Formula & Space group & Case & Functional & Density of states within about 0.2 eV of the Fermi energy [states/eV per atom] \\
\hline
Pd3Ag2S & P4132 & (001) surface, 3.6 Å film & r2SCAN & 0.324 \\